[r2SCAN] NiZrTe2 [P-3m1]: G-modulus = 47 GPa, modulus of elasticity = 119 GPa
[HSE06] HfCaBaO4 [Cmcm]: formation enthalpy = -3.3 eV per atom
[r2SCAN] Zr3Y5N8 [R-3m]: mean atomic volume = 13 Å^3/atom
[HSE06] Mn4(OH)9F7·H2O [P1]: calculated E_g = 2.6 eV
[r2SCAN+rVV10] (201)-oriented BiK3Te3 surface [P213]: surface energy σ = 0.4 J m-2
[r2SCAN+rVV10] MoSnTiO7 [P21/c]: formation enthalpy = -2.4 eV per atom
[r2SCAN] LaLuB2O6 [P21/m]: formation enthalpy = -3.3 eV per atom
[r2SCAN] BaBi(BO3)(TeO3) [R3]: mass per unit volume = 6.01 g/cc, cohesive energy = 4.91 eV per atom
[r2SCAN0] Al7MnF24 [P-1]: mass per unit volume = 3.36 g/cc, energy above the lowest-energy combination of other phases = 14 meV per atom
[r2SCAN+rVV10] Y2CI2 [P-3m1]: formation enthalpy = -1.2 eV per atom
[r2SCAN] TaSi2 [Fddd]: formation enthalpy = -0.4 eV per atom [measured: TaSi2 (hexagonal, P6222): formation enthalpy = -119.2 kJ/mol]
[r2SCAN] antifluorite Li2S [Fm-3m], (110) surface: surface energy σ = 0.5 J m-2
[r2SCAN+rVV10] Ni23Ge6Se4 [C222], (010) surface, no spin: surface energy σ = 0.4 J m-2
[r2SCAN] InGa15As16 [P3m1], (10-10) surface: surface energy σ = 0.6 J m-2
[r2SCAN+rVV10, for its lowest face] Ba2La3As3S2 [I4/mmm]: surface energy γ = 0.40 J m-2, surface ionization energy = 2.46 eV
[r2SCAN+rVV10] SnCdCu2Te3S [Cm]: bulk modulus = 56 GPa
[r2SCAN, Reuss's bound at 300 K] VGaO4 [C2/m]: bulk modulus in the Reuss approximation at T = 300 K from the r2SCAN meta-GGA = 134.6 GPa
[r2SCAN] NiCuC [P-3m1]: mean atomic volume = 10 Å^3/atom
[the study of a defect (r2SCAN+rVV10, along one configuration coordinate)] RuTiO3 [R-3], N_O: acceptor emission bandwidth at RT = 0.25 eV, HR factor of the defect = 3.5
[the study of adsorption in HSE06 (starting from r2SCAN+rVV10's structures)] PdSiSe3 [Pnnm], (001) surface, slab: large: HSE06 adsorption energy of CO = -0.57 eV
[HSE06, as a correction to r2SCAN+rVV10] (001)-oriented MgRbAs surface [P4/nmm]: ionization energy I from DFT-HSE06 = 1.91 eV, HSE06 electron affinity of the most stable surface = -0.25 eV
[HSE06] Rh2Mg3F12 [P-421m]: calculated E_g (direct) = 3.38 eV
[r2SCAN] SrGe [P212121], elements: metals (remark: another defect is cheaper): lowest antisite pair formation energy = 3.39 eV
[r2SCAN] Cu12Ti2O [P-3]: G-modulus = 39 GPa, modulus of elasticity = 110 GPa